TaBO4 [I41/amd] (temperature: 300) was studied in Boltzmann equation in PET-MAD, on a structure that the potential relaxed and DFT didn't, where its κC/(κP + κC) at room temperature (phonon BTE, ML potential) equals 1 %, its fraction of the scattering of heat-carrying phonons arising from four-phonon (4ph) processes at room temperature in a Boltzmann transport calculation with a machine learning interatomic potential (MLIP) equals 3 % and its phonon MFP at 50% of cumulative κL at room temperature from the Boltzmann transport equation with an MLIP equals 185.7 nm. Within HSE, BeGeP2 [P-4m2, tetragonal] is found to have a calculated Eg of 1.05 eV.